| crystal | space group | theory | cell volume per atom [Å³/atom] |
|---|---|---|---|
| Ag1 Hf4 S8 | F-43m | DFT (r2SCAN) | 22 |
| YCl3·6H2O | P2/c | r2SCAN+rVV10 | 11 |
| Ca1 Cl4 Cu1 Rb1 | P21/m | r2SCAN+rVV10 | 25 |
| Ag1 Pd4 Pt15 | P4/mmm | DFT (r2SCAN) | 15 |